First-principles data

1. Li6FeF8 (space group Immm, #71): r²SCAN+U volume 9.2 Å³/atom
2. BaLaMg2In2 (space group P-3m1): r2SCAN volume 32.2 Å³/atom
3. NaIn5Br6 (space group C2/m, #12): r²SCAN+rVV10 volume 31.4 Å³/atom
4. CsRb3K2F6 (space group C2/m): r2SCAN volume 22.0 Å³/atom
5. Sc4RuIr2 (space group R-3m, #166): r2SCAN volume 18.5 Å³/atom
6. CuPdPt2O6 (space group Cmmm, #65): r2SCAN volume 11.1 Å³/atom
7. HfTi3P (space group Pnma, #62): r2SCAN volume 17.0 Å³/atom
8. Zr3Fe8Al (space group R3m): r2SCAN volume 14.3 Å³/atom
9. NiCu4Au (space group C2/m): r2SCAN volume 12.3 Å³/atom
10. Ga9As8N (space group P31m, #157): r2SCAN volume 21.2 Å³/atom
11. IrAuIn4 (space group P4/mmm, #123): r2SCAN volume 22.4 Å³/atom
12. Tl2PbCeSe4 (space group P2/m, #10): r²SCAN+rVV10 volume 30.1 Å³/atom
13. RaIrCl6 (space group C2/c, #15): r²SCAN+rVV10 volume 27.6 Å³/atom
14. Ru4PtGa5 (space group P4/mmm, #123): r2SCAN volume 13.7 Å³/atom
15. V4W3 (space group I4/mmm, #139): r2SCAN volume 14.3 Å³/atom
16. TlLaO (space group P4/nmm, #129): r2SCAN volume 24.0 Å³/atom